Computed values

hybrid DFT (HSE06) gives Fe₃As(111) in Pm-3m (4.1-Å-thick slab) (remark: doubtful: it includes the strain energy of another functional's geometry) a surface energy of 1.27 J/m2. DFT-PBEsol predicts that the (010) surface of Y6CuSe3S2 in C2/m (17.8 Å film) has a surface energy of 1.11 J/m2. DFT (r2SCAN) gives the (100) surface of CdZn2S3 in Imm2 (9.7 Å film) a surface energy of 0.50 J/m2. HSE12 gives Ga₂InAs₂Sb(100) in I-4m2 (10.5-Å-thick slab) (remark: doubtful: it includes the strain energy of another functional's geometry) a surface energy of 0.57 J/m2. GAM predicts that the (001) surface of V3Cu2 in I4/mmm (20.6 Å film) (remark: doubtful: it includes the strain energy of another functional's geometry) has a surface energy of 1.93 J/m2. r2SCAN+SOC predicts that SnHf₈(100) in I4/mmm (9.5-Å-thick slab) (remark: doubtful: it includes the strain energy of another functional's geometry) has a surface energy of 2.17 J/m2. hybrid DFT (HSE06) gives the (100) surface of Ba2Sr3Pd in Immm (11.0 Å film) (remark: doubtful: it includes the strain energy of another functional's geometry) a surface energy of 0.43 J/m2. hybrid DFT (HSE06) gives ordered PbSe₀.₅Te₀.₅(100) in Pmmn (13.3-Å-thick slab) (remark: doubtful) a surface energy of 0.21 J/m2. hybrid DFT (HSE06) predicts that Ag₂Ca₃(101) in P4/mbm (11.4-Å-thick slab) (remark: doubtful: it includes the strain energy of another functional's geometry) has a surface energy of 0.68 J/m2. r2SCAN+SOC predicts that Zn₂Ir₃Y₃Mg(010) in Amm2 (6.1-Å-thick slab) (remark: doubtful: it includes the strain energy of another functional's geometry) has a surface energy of 1.55 J/m2. PET-OMat-S (machine-learned potential) predicts that NbYN₂(11-20) in P6₃/mmc (4.7-Å-thick slab) has a surface energy of 2.03 J/m2. hybrid DFT (HSE06) gives calcium iridate(0001) in R-3 (9.7-Å-thick slab) (remark: doubtful: it includes the strain energy of another functional's geometry) a surface energy of 0.61 J/m2.